R-3m YOF(0001)/I41/amd LuPO4(100) was studied in r²SCAN+rVV10 with HSE06 band edges, where its valence-band offset (YOF minus LuPO4) equals 0.359 eV and its conduction-band offset (YOF minus LuPO4) equals -1.27 eV.

Within r²SCAN+rVV10 with HSE06 band edges, Fm-3m NaCl(100) on I41/amd ScVO4(101) is found to have a valence-band offset (NaCl minus ScVO4) of -0.177 eV and a conduction-band offset (NaCl minus ScVO4) of 2.37 eV.

Fm-3m NaF(100)/P4/nmm WO3(001) was studied in r²SCAN+rVV10 with HSE06 band edges, where its valence-band offset (NaF minus WO3) equals 0.135 eV and its conduction-band offset (NaF minus WO3) equals 7.31 eV.

Within r²SCAN+rVV10 with HSE06 band edges, Fm-3m NaCl(110)/I-42d ZnSnP2(110), lattice match 2 is found to have a valence-band offset (NaCl minus ZnSnP2) of -3.50 eV and a conduction-band offset (NaCl minus ZnSnP2) of 1.47 eV.

Fm-3m SrS(100)/Fm-3m NiO(100) was studied in r²SCAN+rVV10 with HSE06 band edges, where its valence-band offset (SrS minus NiO) equals 0.0620 eV and its conduction-band offset (SrS minus NiO) equals -1.15 eV.

Within r²SCAN+rVV10 with HSE06 band edges, P63mc ZnO(11-20) on Pbam Bi2Al4O9(100), fit 2 is found to have a valence-band offset (ZnO minus Bi2Al4O9) of 0.596 eV and a conduction-band offset (ZnO minus Bi2Al4O9) of -0.742 eV.

Fm-3m BaF2(110)/I41/amd LuPO4(100) was studied in r²SCAN+rVV10 with HSE06 band edges, where its valence-band offset (BaF2 minus LuPO4) equals -1.49 eV and its conduction-band offset (BaF2 minus LuPO4) equals -0.949 eV.

Fm-3m PbTe(100)/I-43d Bi4Ge3O12(100) was studied in r²SCAN+rVV10 with HSE06 band edges, where its valence-band offset (PbTe minus Bi4Ge3O12) equals 2.56 eV and its conduction-band offset (PbTe minus Bi4Ge3O12) equals -1.63 eV.